DFT results

- TiGe2O6 (C222): MS2 (remark: doubtful: it includes the strain energy of another functional's geometry) energy of mixing from TiO2 and GeO2 in the P6222 structure -21.16 meV/atom
- GeO6Ti2 (C222, orthorhombic): PBEsol+U (remark: doubtful: it includes the strain energy of another functional's geometry) energy of mixing from TiO2 and GeO2 in the P6222 structure -20.79 meV/atom